Q: What does r2SCAN molecular dynamics give for the recoil ejection of SiCl3 from the surface of slab of Si$_{0.5}$Ge$_{0.5}$(100)-(2×1) with each dimer atom capped by a single H and HCl subsequently added at an areal density of 4.9 nm⁻² (COM kick to SiCl$_3$ along the outward normal, 1 Si-Ge bond to slab, group's Si at depth 1.18 Å from topmost atom, A$_{cell}$ = 1.22 nm², T = 0 K) (remark: not checked against measurements)?
A: The estimated kinetic energy of outward center-of-mass motion of escaped SiCl$_3$ for a recoil of 3.918 eV is 0.02 eV and the estimated kinetic energy of outward center-of-mass motion of escaped SiCl$_3$ for a recoil of 4.133 eV is 0.27 eV.

Task: estimate the r2SCAN molecular dynamics result for the recoil ejection of SiCl3 from the surface of H-passivated Si(111) (initially one H per top-layer Si) with HCl added at a coverage of 2.6 nm⁻² (outward momentum normal to the surface imparted to the entire SiCl$_3$ moiety, attached via 1 Si–Si bond with its Si lying 0.82 Å beneath the topmost atom, 1.15 nm² simulation cell, 0 K) (remark: not checked against measurements).
Answer: estimated kinetic energy of outward center-of-mass motion of escaped SiCl$_3$ for a recoil of 4.052 eV 0.11 eV and estimated kinetic energy of outward center-of-mass motion of escaped SiCl$_3$ for a recoil of 4.275 eV 0.28 eV